Calculated properties

Compound, Space group, Case, Method, m_e* [m_e], experiment
BiSbI4Cl2, No. 12, -, r2SCAN+D4, 0.36, -
VLi3Se4, No. 215, -, r²SCAN, 2.59, -
kiddcreekite WSnCu6S8, -, -, r²SCAN, 0.25, -
CoSr2O3, No. 12, -, r²SCAN, 3.46, -
Ge2Te3Br4, No. 164, -, r²SCAN, 0.36, -
ZnSrBaN2, No. 123, carriers: both, HSE06 with spin-orbit coupling where it matters, 0.67, -
Sn4AuK3, No. 59, -, r2SCAN+rVV10, 0.32, -
Ta3Pb2CsO10, No. 38, -, r²SCAN, 0.62, -
CrAuGeS4, No. 10, -, r²SCAN, 0.97, -
SnGaSbO6, No. 149, -, r²SCAN, 0.22, -
Li4CuCl5, R3m, -, r2SCAN+rVV10, 0.55, -
chalcopyrite ZnSnAs2, I-42d, -, r2SCAN+rVV10, 0.03, -
Zn2SeBr2, No. 119, -, r²SCAN, 0.25, -
Mn2SeS, P63/mmc, -, r²SCAN, 0.82, -
In3AsSe2S, No. 38, -, r²SCAN, 0.14, -
MoCu2Se4, No. 121, -, r²SCAN, 1.98, -
Tl2CuScBr6, Fm-3m, -, r²SCAN, 2.83, -
AlAcSrGeO6, No. 216, -, r²SCAN, 0.35, -
Pb2TeI2, No. 164, carriers: electrons, HSE06 with spin-orbit coupling where it matters, 0.21, -
TlSbO3, R-3, -, r²SCAN, 1.19, -
GaGe3Te, No. 166, -, r2SCAN+D4, 0.12, -
Ag2SeO4, No. 157, -, r²SCAN, 0.41, -
BiNa2SbS4, No. 37, -, r²SCAN, 0.57, -
PtRb2S, No. 63, -, r²SCAN, 0.89, -
Ag2Se, No. 57, -, r²SCAN, 0.34, Ag2Se (P212121): electron mass = 0.1 m_e (in equilibrium with selenium)
ZrGeTe3Se, P21/m, -, r²SCAN, 0.67, -
MnHgS2, No. 160, -, r2SCAN+rVV10, 0.18, -
BaSnF4, P4/nmm, -, r2SCAN+rVV10, 0.66, -
V2LuK2RbO8, No. 164, -, r²SCAN, 1.82, -
Zn2GeSiAs4, No. 5, -, r2SCAN+rVV10, 0.15, -
ordered W0.5Mo0.5Te2, No. 187, -, r²SCAN, 0.50, -
Te2S, No. 5, -, r²SCAN, 0.39, -